r2SCAN+rVV10 run on clean W(110), surface W atom (bonded to 10 W, and to 2 O of the adsorbate; 0.1 Å above the adsorbate-free surface's top heavy atom) beside reacted H2O2 (split into 2 × OH (on W)), surface coverage 0.88 nm⁻² (remark: other products may be lower) finished: length of the shortest tungsten–tungsten bond = 2.70 Å, maximum W–W bond length = 3.22 Å, bond length between surface W and adsorbate O = 2.25 Å